Computed values

| formula | case | method | ¹⁴N A-tensor eigenvalue of smallest magnitude [MHz] | ¹⁴N HFC principal value A_ii (second largest in magnitude) [MHz] | principal ¹⁴N hyperfine coupling constant of largest magnitude [MHz] | core-polarization contribution to the ¹⁴N isotropic hyperfine coupling constant [MHz] |
|---|---|---|---|---|---|---|
| β-N4Si3 | nitrogen self-interstitial (N(i)), charge +2, spin 1/2, about Cs symmetry, nucleus: N with 3 Si at 1.67 to 1.73 Å, 3.67 Å from the atom with the most spin | DFT-HSE06 | 2.52 | 2.60 | 6.60 | -1.17 |